Simulation summary

1. CdTaNO2 in P4mm, no. 99: SCAN formation energy -1.6 eV per atom
2. triclinic C$_{8}$H$_{9}$IN$_{2}$O$_{3}$ in No. 2: r2SCAN+D4 formation energy -0.4 eV per atom
3. PbBi2O6 in P-31m: rSCAN (remark: doubtful: it includes the strain energy of another functional's geometry) formation energy -1.0 eV per atom
4. rhombohedral GaInSc$_{2}$O$_{6}$ in No. 146, ordered, space group R3, 67% unlike pairs: TPSS (remark: doubtful: it includes the strain energy of another functional's geometry) formation energy -2.6 eV per atom
5. rhombohedral SnCr$_{2}$MnSe$_{6}$ in No. 146: r2SCAN meta-GGA formation energy -0.7 eV per atom
6. rhombohedral TiPbLa$_{2}$O$_{6}$ in No. 146: DFT (PBEsol) formation energy -2.9 eV per atom
7. monoclinic Tl$_{5}$AlAu$_{6}$Ba$_{2}$ in No. 6: r2SCAN meta-GGA formation energy -0.4 eV per atom
8. tetragonal Al$_{2}$Cu$_{2}$NiPtTa$_{2}$ in No. 115: BEEF-vdW formation energy -0.3 eV per atom
9. orthorhombic Hg$_{4}$Y$_{2}$Ba in No. 71: DFT (PBEsol) formation energy -0.6 eV per atom
10. BaVI4 in P2/m: r2SCAN+D3(BJ) formation energy -1.6 eV per atom
11. cubic Al$_{2}$Ru in No. 225: SCAN formation energy -0.5 eV per atom
12. orthorhombic CoAu$_{2}$GeS$_{4}$ in No. 31: r2SCAN meta-GGA (remark: not the ground state) formation energy -0.2 eV per atom